Simulation summary

formula  space group  case  functional  remark  result
CrZn3Tl2Se4  P-4m2, #115  same cell size and shape as CrCo3Tl2Se4  rev-vdW-DF2  -  mean distance to the closest neighbouring atom 2.650 Å; mean distance between the zinc site and the 4 closest atoms 2.524 Å
Rb3GaP2  C2/c, #15  same cell size and shape as K3GaP2  PBE  -  mean distance to the closest neighbouring atom 2.742 Å; average distance from the Rb site to its first coordination shell 3.353 Å
NbWO4  P21/c, #14  shear strain of +4.5% between the [010] and [001] directions  PBE  -  mean distance to the closest neighbouring atom 2.032 Å; d_min(Nb–first shell) 2.062 Å; distance from niobium to the furthest atom in its first coordination sphere 2.127 Å
MoO3  -  sheet, +3% biaxial strain in its plane  PBEsol  -  mean distance to the closest neighbouring atom 1.768 Å; thickness d from the bottommost to the topmost atom 6.081 Å; d_min(Mo–first shell) 1.674 Å; distance from molybdenum to the furthest atom in its first coordination sphere 2.237 Å
Au2ClBr  P3m1, #156  -  PBE  doubtful  mean distance to the closest neighbouring atom 2.453 Å; lattice parameter along the a axis 4.041 Å
orthorhombic NiSi  Pnma, #62  (001) biaxial strain, ε∥ = +1.6%, ε⊥ = 0  PBEsol  -  mean distance to the closest neighbouring atom 2.283 Å; d_min(Si–first shell) 2.283 Å; distance from silicon to the furthest atom in its first coordination sphere 2.713 Å
NbZrS2Te2  -  isolated sheet, in-plane strain: -2.4%, biaxial  r2SCAN  -  mean distance to the closest neighbouring atom 2.603 Å; thickness d from the bottommost to the topmost atom 3.898 Å; d_min(Zr–first shell) 2.536 Å; distance from zirconium to the furthest atom in its first coordination sphere 2.536 Å
Ba2ZnH6  I4/mmm  on the lattice of Pb2ZnH6  PBEsol  -  mean distance to the closest neighbouring atom 2.077 Å; mean distance between the barium site and the 8 closest atoms 2.522 Å
Cd4HgSe5  Imm2, #44  same cell size and shape as Cd4HgS5  PBEsol  -  mean distance to the closest neighbouring atom 2.523 Å; mean distance between the selenium site and the 4 closest atoms 2.526 Å
Ag4CuAl5  P-6m2, #187  shear strain of +3.38% between the [11-20] and [0001] directions  PBEsol  -  mean distance to the closest neighbouring atom 2.669 Å; d_min(Ag–first shell) 2.729 Å; distance from silver to the furthest atom in its first coordination sphere 2.898 Å
MnTe2  Pa-3, #205  same cell size and shape as RuTe2  PBE  -  mean distance to the closest neighbouring atom 2.659 Å; mean distance between the manganese site and the 6 closest atoms 2.659 Å
CuMgSe2  R3m, #160  [0001] axis strained by +2%, remaining dimensions unchanged  PBEsol  -  mean distance to the closest neighbouring atom 2.435 Å; d_min(Cu–first shell) 2.402 Å; distance from copper to the furthest atom in its first coordination sphere 2.407 Å
MgZnO2  Pmn21  +1.6% biaxial strain in the (001) plane, other dimensions held  PBE  -  mean distance to the closest neighbouring atom 2.014 Å; d_min(Mg–first shell) 2.010 Å; distance from magnesium to the furthest atom in its first coordination sphere 2.014 Å
LiZn2O3  C2/c, #15  same cell size and shape as LiMn2O3  PBEsol  -  mean distance to the closest neighbouring atom 1.998 Å; average distance from the Zn site to its first coordination shell 2.030 Å
Cu2GaAlS4  I-4, #82  (001) biaxial strain, ε∥ = +2.25%, ε⊥ = 0  PBE  -  mean distance to the closest neighbouring atom 2.334 Å; d_min(S–first shell) 2.314 Å
Hf2GeSiO8  I-4, #82  [100] axis strained by +3%, remaining dimensions unchanged  PBEsol  -  mean distance to the closest neighbouring atom 1.802 Å; d_min(Hf–first shell) 2.114 Å; distance from hafnium to the furthest atom in its first coordination sphere 2.327 Å
Cd5HgS6  P3m1, #156  shear strain of +3.38% between the [0001] and [11-20] directions  r2SCAN  -  mean distance to the closest neighbouring atom 2.548 Å; d_min(S–first shell) 2.544 Å; distance from sulfur to the furthest atom in its first coordination sphere 2.573 Å
RbKCl2  P4/mmm, #123  [100] axis strained by +1.5%, remaining dimensions unchanged  PBE  -  mean distance to the closest neighbouring atom 3.277 Å; d_min(K–first shell) 3.277 Å; distance from potassium to the furthest atom in its first coordination sphere 3.302 Å
Li2BiNbO6  R3, #146  same cell size and shape as Li2TaNbO6  PBEsol  -  mean distance to the closest neighbouring atom 1.986 Å; mean distance between the bismuth site and the 6 closest atoms 2.122 Å
Mn3Co3Pt2  P4mm, #99  (001) biaxial strain, ε∥ = +2%, ε⊥ = 0  PBE  not the ground state  mean distance to the closest neighbouring atom 2.598 Å; d_min(Mn–first shell) 2.614 Å; distance from manganese to the furthest atom in its first coordination sphere 2.866 Å
pyrochlore-type In2Si2O7  -  same cell size and shape as In2Ge2O7  r2SCAN  -  mean distance to the closest neighbouring atom 1.923 Å; mean distance between the silicon site and the 6 closest atoms 1.853 Å
CdCrS2  R3m, #160  same cell size and shape as CdCrSe2  PBEsol  -  mean distance to the closest neighbouring atom 2.510 Å; mean distance between the sulfur site and the 4 closest atoms 2.555 Å
GaAl11  Amm2  +3.38% shear strain between [010] and [001]  PBEsol  -  mean distance to the closest neighbouring atom 2.783 Å; d_min(Al–first shell) 2.778 Å; distance from aluminum to the furthest atom in its first coordination sphere 2.899 Å
SnGeS3Se  Ima2, #46  (001) biaxial strain, ε∥ = +3%, ε⊥ = 0  r2SCAN  -  mean distance to the closest neighbouring atom 2.498 Å; d_min(Se–first shell) 2.606 Å; distance from selenium to the furthest atom in its first coordination sphere 2.700 Å
spinel Sn3N4  Fd-3m  +5.4% shear strain between [110] and [001]  PBE  -  mean distance to the closest neighbouring atom 2.142 Å; d_min(N–first shell) 2.095 Å; distance from nitrogen to the furthest atom in its first coordination sphere 2.210 Å
InGa3S4  P3m1, #156  [1-100] axis strained by +3%, remaining dimensions unchanged  PBE+D3(BJ)  -  mean distance to the closest neighbouring atom 2.412 Å; d_min(Ga–first shell) 2.382 Å; distance from gallium to the furthest atom in its first coordination sphere 2.623 Å
KYHf2O6  P4/mmm  on the lattice of KLaHf2O6  PBEsol  -  mean distance to the closest neighbouring atom 2.194 Å; mean distance between the yttrium site and the 12 closest atoms 2.728 Å
CsPbI3  I4/mcm, #140  [100] axis strained by +3.6%, remaining dimensions unchanged  PBEsol  -  mean distance to the closest neighbouring atom 3.333 Å; d_min(I–first shell) 3.173 Å; distance from iodine to the furthest atom in its first coordination sphere 3.196 Å
PdCrO2  R-3m  +3.6% shear strain between [0001] and [1-100]  PBE  not the ground state  mean distance to the closest neighbouring atom 1.993 Å; d_min(Cr–first shell) 1.981 Å; distance from chromium to the furthest atom in its first coordination sphere 1.989 Å
SnGe3SSe3  Pmm2, #25  [001] axis strained by +1.5%, remaining dimensions unchanged  PBEsol  -  mean distance to the closest neighbouring atom 2.665 Å; d_min(Se–first shell) 2.630 Å; distance from selenium to the furthest atom in its first coordination sphere 3.132 Å
LiCd2  P6/mmm, #191  same cell size and shape as LiAg2  PBEsol  -  mean distance to the closest neighbouring atom 2.694 Å; mean distance between the cadmium site and the 11 closest atoms 2.865 Å
LiFeAsO4  Pnma, #62  same cell size and shape as LiFePO4  PBEsol  -  mean distance to the closest neighbouring atom 1.803 Å; mean distance between the arsenic site and the 4 closest atoms 1.732 Å